First-principles data

PBE predicts that murdochite-type Ni₆MnO₈ (under uniaxial strain of -0.5% in the [110] direction) (remark: not the ground state) has a near-Fermi-level density of states (DOS, window half-width ≈ 0.4 eV) of 0.482 states/eV per atom, an electron spin polarization in an energy window around E_F of -12.96 %, a maximum spin magnetic moment on a single atom of 2.738 Bohr magnetons, a strain energy per atom of 0.137 meV per atom and a uniaxial stress σ (positive in tension) of -0.672 GPa.

LDA predicts that Au₉HgSn₂ (space group C2, #5) has a near-Fermi-level density of states (DOS, window half-width ≈ 0.4 eV) of 0.288 states/eV per atom.

PBE gives FeNi₅O₆ (space group C2/m, #12) (biaxially strained by -1% in the (001) plane) (remark: not the ground state; doubtful) a near-Fermi-level density of states (DOS, window half-width ≈ 0.4 eV) of 0.593 states/eV per atom, an electron spin polarization in an energy window around E_F of -44.62 % and a strain energy per atom of 1.350 meV per atom.

r2SCAN predicts that Pd₄S₅F₃ (space group Imm2, #44) (under an applied pressure of 12 GPa) has a near-Fermi-level density of states (DOS, window half-width ≈ 0.4 eV) of 0.537 states/eV per atom.